Computed values

Q: What does rev-vdW-DF2 give for the band of the N-H stretch of weakly hydrogen-bonded NH bonded to two Si (one mode per cell) at the reacting site after the step N-H* + SiMe3(NMe2) → N-SiMe3* + HNMe2 on Si(100)-2×1 saturated with one NH<sub>2</sub> and one H per dimer (NH<sub>2</sub> groups aligned on one side of the row) (supercell cross-section 1.2 nm²) (remark: not checked against measurements; the product may have lower forms)?
A: The IR band intensity per simulation cell (electric field along the surface normal) is 0.2 km/mol.

Q: What does GGA-PBEsol give for the band of the bend of OH bonded to Si (the highest in wavenumber of 3 such; one mode per cell) at the reacting site after the step O-H* + Hf(OMe)4 → O-Hf(OMe)3* + MeOH on α-cristobalite SiO<sub>2</sub>(101) surface with 4.9 single silanol groups per nm² (supercell cross-section 1.6 nm²) (remark: not checked against measurements; the product may have lower forms; rough, from few k-points)?
A: The in-plane IR intensity per cell (x + y) is 14 km/mol.